InGaZnO4 (amorphous, quench rate = 3 K/ps), In atom (bonded to 5 O; to 6 O without the defect; 2.15 Å from the defect) at an O vacancy (charge 0; the missing O was bonded to 1 In, 1 Ga and 2 Zn; nearest metals Ga at 1.5 Å, Zn at 1.5 Å, In at 2.2 Å, Zn at 2.5 Å and Zn at 3.6 Å) | DFT-r2SCAN (remark: not checked against measurements; a learned potential made the glass; with the core hole its sign may differ) | In 1s binding energy shift without final-state effects, relative to the In average in the defect-free film: 0.03 eV | In 1s binding energy shift without final-state effects, relative to the same atom in the absence of the defect: 0.43 eV